Calculated properties

Within r2SCAN, CaAl3 (space group R-3m) is found to have a V/N of 20.3 A^3/atom.